- WMo2Cr (P4/mmm), (110) surface, 4.3 Å film: MS-PBEl work function Φ 4.43 eV
- CaRhP (P213), (001) surface, 6.1 Å film: r²SCAN work function Φ 3.55 eV
- trigonal RhCu3Al6 intermetallic (P3m1), (11-20) face, film thickness 4.1 Å: r²SCAN+D3(BJ) work function Φ 4.72 eV
- BaCu2Al (R-3m), (10-10) surface, 7.4 Å film: LDA work function Φ 3.15 eV
- tetragonal ThRh2B2C(100) surface (I4/mmm), film thickness 5.8 Å: MS-B86bl work function Φ 3.95 eV
- tetragonal MgRh3In2 intermetallic (P4/mmm), (110) face, film thickness 4.5 Å: PBEsol work function Φ 4.38 eV
- CoAu2AgIn (P3m1), (11-20) surface, 6.5 Å film: HISS (remark: doubtful: the cells may differ in a second way, such as a distortion that only some of them made, so their differences needn't come from the stated change) work function Φ 4.37 eV
- LaAuSTe (R-3m), sheet, 1 layer: optB86b-vdW work function Φ 5.09 eV
- monoclinic nickel aluminum phosphide (Ni2AlP) (P2_1/c), (010) face, film thickness 8.2 Å: r²SCAN work function Φ 4.73 eV
- TaNbN2 (P-62m), (10-10) surface, 14.6 Å film: HSE06 work function Φ 4.46 eV
- tetragonal silver copper antimonide (AgCuSb) (P4/nmm), (100) face, film thickness 12.5 Å: WC work function Φ 4.67 eV
- Mg3Pt7 intermetallic, (100) film, t_film ≈ 14 Å, surface ∥ parent {110}_cubic, outermost Mg → Zn: PBEsol work function Φ 5.08 eV
- monoclinic Sn5Se5S(100) surface (C2/m), film thickness 6.1 Å: HSE06 (remark: doubtful) work function Φ 4.81 eV
- tetragonal Zr4Al intermetallic (I4/m), (110) face, film thickness 19.8 Å: LDA work function Φ 2.88 eV
- rhombohedral niobium sulfide (NbS2) (R-3m), sheet, 4 layers thick: r²SCAN+D3(BJ) work function Φ 5.42 eV
- tetragonal VNi2Al3 intermetallic (P4/mmm), (110) face, film thickness 5.9 Å: PBEsol (remark: doubtful) work function Φ 4.63 eV